DFT results

* H3PO4-promoted aqueous-phase hydrolysis of the Si-O linkage in the Si(OSiH3)2(OCH3)-OSiH3 cluster representing SiO2, associative pathway, 3 additional explicit waters, etchant concentration 1 mol/L: B3LYP-D4/C-PCM (remark: this method missed its lab check) increase in Gibbs energy at 25 °C across the pair of points setting the barrier in ωB97M-V 92.3 kJ/mol